AlCl₆Ni [C2/m, #12], +4.5% biaxial strain in the (100) plane, other dimensions held by hybrid DFT (HSE06) → largest spin moment on one atom 1.066 μB